Calculated properties

LAK gives Ba2MnCoO6 [#164] a net spin moment of 0.40 Bohr magnetons per atom.